beta-CsBiS2 (P21/c): theory against experiment

Band gap
- calculated, SCAN+rVV10: 1.80 eV
- calculated, r2SCAN+SOC: 1.73 eV
- calculated, HSE06 with spin-orbit coupling: 2.10 eV
- calculated, r2SCAN+rVV10: 1.93 eV
- calculated, r2SCAN meta-GGA: 1.94 eV
- calculated, HSEsol: 2.32 eV
- calculated, PBEsol+D3(BJ): 1.47 eV
- calculated, DFT (PBEsol): 1.47 eV
- calculated, HSE12s: 2.35 eV
- calculated, DD-RSH-CAM with spin-orbit coupling: 2.68 eV
- calculated, DD-r2SCANH with spin-orbit coupling: 2.62 eV
- calculated, G0W0 with spin-orbit coupling: 2.55 eV
- calculated, HSE06 hybrid DFT: 2.34 eV
- lab: 1.43 eV (β, CsSbS2 type)